Calculated properties

Formula	Space group	Case	Method	Remark	Result
rhombohedral Cd1 Ge2 Li2 Sn1	No. 160	(11-20) surface, 6.7 Å film	DFT-PBEsol	-	mean distance to the nearest neighbour 2.690 Å; distance between the film's outermost nuclei 4.990 Å; shortest distance between two atoms 2.615 Å
rhombohedral Na1 Nb1 O3	No. 161	(11-20) surface, 5.4 Å film	DFT (LDA)	-	mean distance to the nearest neighbour 1.951 Å; distance between the film's outermost nuclei 4.119 Å; shortest distance between two atoms 1.778 Å
Si2N2O	-	(110) film, about 14 Å thick, with As for the outermost N	DFT (LDA)	-	mean distance to the nearest neighbour 1.701 Å; height between the outermost atoms 14.18 Å; distance from a replaced site to the nearest atom of the rest of the film 2.317 Å
tetragonal Au3 Ti1	No. 139	(1 0 0) surface, 8.5 Å film	DFT-PBE	-	mean distance to the nearest neighbour 2.779 Å; distance between the film's outermost nuclei 6.497 Å; shortest distance between two atoms 2.708 Å
CuPt-ordered Ga2AsSb	R3m	(11-20) surface, 4.2 Å film	DFT-PBE	-	mean distance to the nearest neighbour 2.493 Å; distance between the film's outermost nuclei 2.928 Å; shortest distance between two atoms 2.436 Å
SiGeO4	P1	-	DFT-PBEsol	doubtful	mean distance to the nearest neighbour 1.655 Å; lattice constant c 7.280 Å; mean distance from Ge to its 4 nearest neighbours 1.747 Å
In3GaP4	Cm	(010) surface, 6.1 Å film	DFT-r2SCAN	-	mean distance to the nearest neighbour 2.440 Å; distance between the film's outermost nuclei 4.639 Å; shortest distance between two atoms 2.308 Å
tetragonal Si2 Sn1	No. 139	(1 1 0) surface, 7.1 Å film	DFT-PBEsol	-	mean distance to the nearest neighbour 2.618 Å; distance between the film's outermost nuclei 4.732 Å; shortest distance between two atoms 2.449 Å
monoclinic Cu2 Ni1 Sn1	No. 11	(0 1 0) surface, 4.3 Å film	DFT-PBEsol	-	mean distance to the nearest neighbour 2.521 Å; distance between the film's outermost nuclei 2.640 Å; shortest distance between two atoms 2.445 Å
HfZr2N3	P-3m1	(10-10) surface, 8.3 Å film	DFT-PBEsol	-	mean distance to the nearest neighbour 2.140 Å; distance between the film's outermost nuclei 7.034 Å; shortest distance between two atoms 2.020 Å
rhombohedral As1 Ga1 In1 N1	No. 160	(11-20) surface, 7.4 Å film	DFT-PBE	-	mean distance to the nearest neighbour 2.177 Å; distance between the film's outermost nuclei 6.964 Å; shortest distance between two atoms 1.937 Å
RuPdSi4	R-3m	(11-20) surface, 6.1 Å film	DFT-PBE	-	mean distance to the nearest neighbour 2.426 Å; distance between the film's outermost nuclei 4.136 Å; shortest distance between two atoms 2.382 Å
rhombohedral Au1 La1 O2	No. 166	(11-20) surface, 5.8 Å film	DFT-PBE	-	mean distance to the nearest neighbour 2.088 Å; distance between the film's outermost nuclei 3.684 Å
monoclinic Al4 As1 P2 Sb1	No. 8	(0 1 0) surface, 10.1 Å film	DFT-PBE	-	mean distance to the nearest neighbour 2.413 Å; distance between the film's outermost nuclei 9.185 Å; shortest distance between two atoms 2.329 Å
tetragonal P1 Sn1 Sr1	No. 129	(1 1 0) surface, 9.2 Å film	DFT-r2SCAN	-	mean distance to the nearest neighbour 2.649 Å; distance between the film's outermost nuclei 6.272 Å; shortest distance between two atoms 2.440 Å
monoclinic CoGe	C2/m	(100) surface, 16.9 Å film	DFT (LDA)	-	mean distance to the nearest neighbour 2.326 Å; distance between the film's outermost nuclei 15.60 Å; shortest distance between two atoms 2.251 Å